First-principles data

Q: What does SevenNet-l3i5+D3(BJ) (machine-learned potential) give for AlB2N3 (space group P6_3/mmc) (remark: without LO-TO splitting)?
A: The top optical phonon is 1373 cm-1.